formula & system & functional & remark & κ$_{L}$ reduction at 300 K [%] & defect-induced thermal resistivity at 300 K [m K/kW] \\
\hline
4H-CSi & Se on the C site (Se$_{\mathrm{C}}$), 4H polytype, C(h) site, q = +2, no phonon-carrier scattering, defect concentration 1×10²⁰ cm⁻³, directionally averaged & PBEsol (partly with r²SCAN force constants) + T-matrix and Boltzmann transport & the same calculation in r2SCAN missed its lab check on dopants that give free carriers; the defect's scattering is probably a little low & 61 & 3.7 \\